Within DFT (PBEsol), Ti5Mg3 [Cmmm] is found to have a mean density of states in a window of roughly ±0.2 eV centred on E$_{F}$ of 1.486 states/eV per atom, a Voigt–Reuss–Hill shear modulus of 34.43 GPa, a Hill Young's modulus E$_{H}$ of 90.58 GPa, a Hill-averaged Poisson ratio of 0.315, a polycrystalline P-wave velocity of 5.948 km s⁻¹ and a transverse elastic wave velocity in the polycrystal of 3.089 km s⁻¹.
Within LAK, SnAu$_{2}$P$_{2}$ [P-3m1, No. 164] is found to have a mean density of states in a window of roughly ±0.2 eV centred on E$_{F}$ of 0.429 states/eV per atom.
Within MS-B86bl, InIr$_{2}$Y [P6$_{3}$/mmc, No. 194] (+4.5% axial strain along [1-100] at fixed cross-section) (remark: doubtful: the average over energy may be far from the value at the Fermi level itself, and can even change the other way) is found to have a mean density of states in a window of roughly ±0.2 eV centred on E$_{F}$ of 0.993 states/eV per atom.
Within r2SCAN+D3(BJ), AlGa$_{4}$N$_{2}$As$_{3}$ [R3m, No. 160] is found to have a mean density of states in a window of roughly ±0.2 eV centred on E$_{F}$ of 0.063 states/eV per atom.
Ti2TaVGe2 [Immm] was studied in HSEsol+SOC, where its mean density of states in a window of roughly ±0.2 eV centred on E$_{F}$ equals 0.368 states/eV per atom.
Pt$_{2}$Mo [Immm, No. 71] (at 8 gigapascals) was studied in TM, where its mean density of states in a window of roughly ±0.2 eV centred on E$_{F}$ equals 0.586 states/eV per atom and its ⟨v$_{F}$⟩ equals 5.545 10⁵ m/s.
ZnCu$_{2}$Sc [P4/mmm, No. 123] was studied in BEEF-vdW, where its mean density of states in a window of roughly ±0.2 eV centred on E$_{F}$ equals 0.555 states/eV per atom and its ⟨v$_{F}$⟩ equals 4.949 10⁵ m/s.
Within DFT (PBEsol), D022 vanadium trialuminide [I4/mmm, No. 139] ((110) in-plane biaxial strain of +2%, no out-of-plane cell relaxation) is found to have a mean density of states in a window of roughly ±0.2 eV centred on E$_{F}$ of 0.263 states/eV per atom, a ⟨v$_{F}$⟩ of 1.976 10⁵ m/s, a strain energy of 11.49 meV atom⁻¹ and a mean in-plane stress (negative in compression) of 6.150 GPa.
Pd$_{3}$Pt$_{3}$Sc$_{2}$ [Pmmm, No. 47] was studied in r2SCAN meta-GGA, where its mean density of states in a window of roughly ±0.2 eV centred on E$_{F}$ equals 0.753 states/eV per atom.
Within rVV10, Pd$_{6}$CoFe [P4/mmm, No. 123] (-0.75% (001) biaxial strain) is found to have a mean density of states in a window of roughly ±0.2 eV centred on E$_{F}$ of 1.190 states/eV per atom, a near-E$_{F}$ spin polarization of -60.64 %, a largest single-site spin moment (m$_{max}$) of 3.288 μB, a magnetocrystalline anisotropy energy (positive for an easy axis) of 0.016 meV atom⁻¹, a magnetocrystalline anisotropy energy density (positive for an easy axis) of 0.174 MJ/m³ and an atomic orbital magnetic moment (most magnetic element) of 0.083 μB.
Within HSE06 hybrid DFT, Hg7In [Fm-3m] is found to have a mean density of states in a window of roughly ±0.2 eV centred on E$_{F}$ of 0.191 states/eV per atom, a Voigt–Reuss–Hill shear modulus of 3.64 GPa, a Hill Young's modulus E$_{H}$ of 10.07 GPa, an elastic stiffness constant C$_{11}$ of 16.27 GPa, an elastic stiffness constant C$_{12}$ of 13.61 GPa and an elastic stiffness constant C$_{44}$ of 6.92 GPa.
Within DFT-LDA, Sc2Pd3Ag [P4mm] is found to have a mean density of states in a window of roughly ±0.2 eV centred on E$_{F}$ of 0.609 states/eV per atom.
Within DFT (PBEsol), FeRh2Al3 [P4/mmm] (+5.4% shear strain between [100] and [001]) is found to have a mean density of states in a window of roughly ±0.2 eV centred on E$_{F}$ of 0.548 states/eV per atom, a strain energy of 14.73 meV atom⁻¹ and a shear stress component of 6.986 GPa.
Within r2SCAN+rVV10, MnSn$_{2}$Te$_{4}$ [R-3m, No. 166] is found to have a mean density of states in a window of roughly ±0.2 eV centred on E$_{F}$ of 0.400 states/eV per atom, a near-E$_{F}$ spin polarization of 32.02 % and a largest single-site spin moment (m$_{max}$) of 4.106 μB.
Within MS2, β-molybdenum digermanide (uniaxial [100] strain of +3%) is found to have a mean density of states in a window of roughly ±0.2 eV centred on E$_{F}$ of 0.173 states/eV per atom and a ⟨v$_{F}$⟩ of 3.704 10⁵ m/s.
Within HSE06 hybrid DFT, Zr$_{2}$SiC [P6$_{3}$/mmc, No. 194] is found to have a mean density of states in a window of roughly ±0.2 eV centred on E$_{F}$ of 0.274 states/eV per atom, a Voigt–Reuss–Hill shear modulus of 108.0 GPa, a Hill Young's modulus E$_{H}$ of 265.1 GPa, an elastic stiffness constant C$_{11}$ of 290.3 GPa, an elastic stiffness constant C$_{12}$ of 80.39 GPa and an elastic stiffness constant C$_{13}$ of 106.4 GPa.
Within DFT-LDA, MoPtAgAl [F-43m] is found to have a mean density of states in a window of roughly ±0.2 eV centred on E$_{F}$ of 1.244 states/eV per atom, a ⟨v$_{F}$⟩ of 2.036 10⁵ m/s, a near-E$_{F}$ spin polarization of 10.17 % and a largest single-site spin moment (m$_{max}$) of 0.425 μB.
Within MS2, RuZr$_{3}$ [Pm-3n, No. 223] is found to have a mean density of states in a window of roughly ±0.2 eV centred on E$_{F}$ of 1.427 states/eV per atom.
Sn$_{4}$AgNi$_{2}$ [R-3m, No. 166] was studied in optPBE-vdW, where its mean density of states in a window of roughly ±0.2 eV centred on E$_{F}$ equals 0.428 states/eV per atom.
Ni$_{3}$Cu$_{3}$Co [Imm2, No. 44] was studied in DFT (PBEsol), where its mean density of states in a window of roughly ±0.2 eV centred on E$_{F}$ equals 0.981 states/eV per atom, its near-E$_{F}$ spin polarization equals -52.29 % and its largest single-site spin moment (m$_{max}$) equals 1.657 μB.
Pt$_{2}$TaSe$_{4}$STe [Cm, No. 8] was studied in HSE06 hybrid DFT, where its mean density of states in a window of roughly ±0.2 eV centred on E$_{F}$ equals 0.216 states/eV per atom.
In$_{2}$Hf$_{2}$C [R-3m, No. 166] (-1.5% (0001) biaxial strain) was studied in r2SCAN meta-GGA, where its mean density of states in a window of roughly ±0.2 eV centred on E$_{F}$ equals 0.369 states/eV per atom, its strain energy equals 7.296 meV atom⁻¹ and its mean in-plane stress (negative in compression) equals -4.009 GPa.
Pt$_{3}$Se$_{4}$ [R-3m, No. 166] was studied in vdW-DF3-opt2, where its mean density of states in a window of roughly ±0.2 eV centred on E$_{F}$ equals 0.342 states/eV per atom.
Ga$_{5}$FeLa [P4/mmm, No. 123] (in the unit cell of UFeGa$_{5}$) was studied in r2SCAN meta-GGA, where its mean density of states in a window of roughly ±0.2 eV centred on E$_{F}$ equals 0.453 states/eV per atom.
PtRb$_{4}$As$_{2}$ [R-3m, No. 166] (at 4.5 gigapascals) was studied in r2SCAN meta-GGA, where its mean density of states in a window of roughly ±0.2 eV centred on E$_{F}$ equals 0.906 states/eV per atom.
Within MS-PBEl, BiAuPd$_{5}$ [P4/mmm, No. 123] is found to have a mean density of states in a window of roughly ±0.2 eV centred on E$_{F}$ of 0.676 states/eV per atom.
Within DFT-LDA, SnZr$_{2}$ [P6$_{3}$/mmc, No. 194] (remark: doubtful) is found to have a mean density of states in a window of roughly ±0.2 eV centred on E$_{F}$ of 0.436 states/eV per atom.
Ir$_{2}$La$_{2}$MgLiSi$_{4}$ [C222, No. 21] was studied in r2SCAN meta-GGA, where its mean density of states in a window of roughly ±0.2 eV centred on E$_{F}$ equals 0.561 states/eV per atom.
V2NiRh [Cmcm] (+1% uniaxial strain along [100]) was studied in DFT (PBEsol), where its mean density of states in a window of roughly ±0.2 eV centred on E$_{F}$ equals 1.093 states/eV per atom, its strain energy equals 0.433 meV atom⁻¹ and its longitudinal stress in uniaxial tension (+) or compression (−) equals 1.309 GPa.
Ti$_{2}$Zr$_{2}$C$_{3}$ [C2/m, No. 12] was studied in DFT (PBEsol), where its mean density of states in a window of roughly ±0.2 eV centred on E$_{F}$ equals 0.430 states/eV per atom.
Pu2Pt2Ga [P4/mbm] was studied in HISS (remark: not the ground state), where its mean density of states in a window of roughly ±0.2 eV centred on E$_{F}$ equals 0.492 states/eV per atom, its near-E$_{F}$ spin polarization equals -4.46 % and its largest single-site spin moment (m$_{max}$) equals 4.711 μB.
Within r2SCAN meta-GGA, AuPdV [Pmmm, No. 47] (uniaxial [001] strain of -2%) is found to have a mean density of states in a window of roughly ±0.2 eV centred on E$_{F}$ of 0.693 states/eV per atom, a strain energy of 4.179 meV atom⁻¹ and a longitudinal stress in uniaxial tension (+) or compression (−) of -4.498 GPa.